First-principles data

At the HSE06 level, Cl2 F4 Hf1 Rb2 (C2/m) shows an electron effective mass of 0.56 m0.
According to evGW0@PBEsol, In2Ga4PAs5 (Pmm2) (-3.6% uniaxial strain along [001], other dimensions held) has a calculated direct gap E_g,dir of 1.191 eV.
According to r2SCAN, Cd1 Mg1 S1 Se1 (P3m1) (4 GPa) has a lattice constant a of 4.083 angstrom, a unit cell dimension c of 6.677 angstrom, a density of 4.267 g/cc, an average nearest-neighbor distance ⟨d_NN⟩ of 2.474 angstrom, a smallest first-neighbour distance of magnesium of 2.439 angstrom and a maximum distance from Mg to its first-shell neighbors of 2.521 angstrom.
At the HSE06 level, niobium subnitride (P42/mnm) shows an electronic density of states near the Fermi level (within about 0.2 eV) of 0.533 states/eV per atom.
According to PBEsol, Nb1 Rh1 (P4/mmm) ([100], [001] shear strain component = +1.2%) has a frequency of the lowest Γ-point optical mode (negative values denote imaginary frequencies) of 156.8 cm⁻¹.
According to HISS+SOC, Al1 Cu4 Hf1 (F-43m) has a V/N of 13.9 Å3/atom.
According to PBEsol, Cu2 In1 P1 Se4 (I-42m) has a V/N of 23.3 Å3/atom.
According to PBEsol, Nb1 Sb1 (P213) has an EPC constant λ of 0.726 and a conduction-electron mean free path at 300 K of 1.842 nm.
According to PBEsol, Co3 Ni8 Pd1 (C2/m) has an E_mix (ref. CoNi2 and PdNi2, both I4/mmm) of 23.97 meV per atom, a Poisson's ratio ν_H in the Hill approximation of 0.290, a longitudinal sound velocity v_l (polycrystalline) of 6.263 km/s, a speed of sound (shear waves, polycrystal) of 3.405 km/s and a Debye temperature Θ_D from the average sound velocity of 511.9 K.
According to r2SCAN, stannite Ag2CdSnS4 (using the Ag2ZnSnS4 cell parameters) has a calculated direct gap E_g,dir of 0.742 eV.
According to PET-OMat-S (machine-learned potential), C1 Ge3 Mo2 Sn2 (Pmm2) (remark: without LO-TO splitting) has a maximum zone-center phonon frequency (no LO-TO splitting) of 611 cm⁻¹.
At the PBEsol level, ErInCu4 (F-43m) shows a V/N of 15.0 Å3/atom.